Calculations on NaCu4S4 in P-3m1, No. 164 (after r2SCAN structural relaxation) with PBEsol + Boltzmann transport with a constant mean free path (remark: the same calculation in r2SCAN missed its lab check; so anisotropic that a polycrystal's value can lie far from the mean; numerically unsure, as it hardly conducts in one direction) yield a low-field ordinary Hall constant at 295 K for a field applied along the a direction (positive if hole-like) of 6.82 ×10⁻¹⁰ m³/C, an ordinary Hall coefficient R_0 in the low-field limit (T = 295 K, H ∥ c, negative for electrons) of 10.2 ×10⁻¹⁰ m³/C and an orientationally averaged weak-field ordinary Hall coefficient at 295 K of 7.96 ×10⁻¹⁰ m³/C. With r2SCAN + Boltzmann transport with a constant relaxation time, we obtain for V8N in P42/mnm, No. 136 (after r2SCAN structural relaxation) (remark: this method missed its lab check on Hall coefficients for a constant mean free path; so anisotropic that a polycrystal's value can lie far from the mean) a low-field ordinary Hall constant at 295 K for a field applied along the a direction (positive if hole-like) of 0.607 ×10⁻¹⁰ m³/C, an ordinary Hall coefficient R_0 in the low-field limit (T = 295 K, H ∥ c, negative for electrons) of 2.87 ×10⁻¹⁰ m³/C and an orientationally averaged weak-field ordinary Hall coefficient at 295 K of 1.36 ×10⁻¹⁰ m³/C.